First-principles data

- a-In–Ga–Zn–O with cation ratio In:Ga:Zn = 1:1:4, H atom (neighbours In at 1.78 Å (which has 4 O), In at 2.12 Å (4 O), Zn at 2.19 Å (4 O); nearest O at 2.26 and 2.66 Å) at an O vacancy with one H 2.5 Å away (charge 0; as H on metal; the missing O was bonded to 1 In, 1 Ga and 2 Zn; the metals nearest to the vacant site are Ga at 1.8 Å, Zn at 2.1 Å, In at 2.4 Å, Zn at 2.5 Å and Ga at 3.3 Å): r²SCAN (remark: a learned potential made the glass; this form is never the stable one in HSE06) s-projected atomic spin population (PAW sphere) 0.010 electrons